Formula, Symmetry, Case, Method, Fractional contribution of the wave-like channel to κ_ph at T = 300 K from the BTE using a machine-learning potential (MLP) [%], "Four-phonon scattering fraction for heat-carrying phonons at 300 K (BTE, MLIP) [%]", Cutoff MFP giving half of the total lattice thermal conductivity at 300 K by the BTE with a machine-learned force field [nm], κ_ph(300 K) along a from Boltzmann transport with a machine-learned force field [W/m·K], "κ_L along b at 300 K (BTE, MLIP) [W/m·K]", Lattice thermal conductivity along [001] at 300 K obtained by solving the BTE with MLIP force constants [W/m·K]
monoclinic SiSeS, "P2_1/c, #14", temperature: 300, "Boltzmann equation in PET-MAD, on a structure that the potential relaxed and DFT didn't", 2.66, 9.9, 21.7, 0.76, 2.86, 5.51
trigonal GaSiO3, "P-31m, #162", "temperature: 300, grain: 20", "Boltzmann equation in PET-MAD, on a structure that the potential relaxed and DFT didn't", 1.52, 3.3, 207.2, 41.14, 41.14, 23.58
rhombohedral Mg4GeSi, "R-3m, #166", temperature: 300, "Boltzmann equation in PET-MAD, on a structure that the potential relaxed and DFT didn't", 3.47, 4.7, 26.8, 6.80, 6.80, 6.18
cubic Ni3TeO6, "Ia-3, #206", temperature: 300, "Boltzmann equation in PET-OMat, on a structure that the potential relaxed and DFT didn't", 12.89, 5.8, 50.2, 5.57, 5.57, 5.57
tetragonal Mg4Te3Se, "P-4m2, #115", temperature: 300, "Boltzmann equation in PET-MAD, on a structure that the potential relaxed and DFT didn't", 0.71, 13.8, 131.5, 12.09, 12.09, 10.99